Computed values

Crystal  Method  Remark  Result
P4/mmm TiAl(001) on Fm-3m CrN(100)  r2SCAN+rVV10 with HSE06 band edges  this method failed a lab check: a barrier's change between two metals on one substrate  electron barrier 0.33 eV; hole barrier 1.29 eV
tetragonal CuAlSe2(110)/tetragonal ZnSiAs2(110)  r2SCAN+rVV10  -  work of separation 1.45 J/m²; shortest distance across 2.34 Å; interface dipole -0.04 eV
TaC on top of GaSb(110)  r2SCAN with HSE06 band edges  this method failed a lab check: a barrier's change between two contacts on one III–V crystal; this method failed a lab check: a barrier's change between two nitrides or other such compounds on Si or Ge  electron barrier 0.25 eV; hole barrier 0.29 eV
MnCoTe4 homobilayer  r2SCAN+rVV10  -  normal stiffness 88.1 GPa/nm; shear stiffness 15.7 GPa/nm; gap between the layers' outermost nuclei 2.919 Å
amorphous Ti0.8Tb0.2O1.38N0.35 on 4H-SiC  r2SCAN with hybrid band edges  a learned potential made the glass; 4f levels left out  hole barrier 1.135 eV
hexagonal AlB2(10-12)/cubic GaSb(110)  r2SCAN+rVV10  this method failed a lab check: work of separation  work of separation 1.07 J/m²
monoclinic As2Se3(010)/cubic GaSb(110)  r2SCAN+rVV10  -  work of separation 0.36 J/m²; shortest distance across 2.59 Å; interface dipole 0.00 eV
tetragonal BaSrTi2O6(100) [perovskite (110)]/tetragonal InGaSb2(100) [zincblende (110)]  r2SCAN+rVV10  -  work of separation 0.70 J/m²; shortest distance across 1.90 Å; interface dipole -0.74 eV